DFT results

compound; space group; system; theory; m_e* [m0]
Al6N5As; R3; biaxial ε_∥ = -1%, (0001) plane; hybrid DFT (HSE06); 0.26